Computed values

When an In atom (with a share of the trapped electrons; neighbours O at 2.18, 2.24 and 2.40 Å; nearest metal Ga at 2.77 Å; 2.56 Å from the defect) at an O vacancy holding one H (charge -1; as H on metal; the missing O was bonded to 1 In, 1 Ga and 1 Zn; nearest metals Ga at 1.8 Å, Zn at 2.1 Å, In at 2.6 Å, Zn at 2.7 Å and Zn at 3.3 Å) in amorphous InGaZnO4 (a-InGaZnO4) is calculated with LAK on r²SCAN geometries (remark: such values missed their lab check, which had only other elements; a learned potential made the glass; it may ionize in a larger cell; metals trap two of the electrons, and in HSE06 such forms are almost never as stable as charge +1; includes a lasting rearrangement of the glass), the C_Q(¹¹⁵In) is -357 MHz and the quadrupolar asymmetry is 0.74.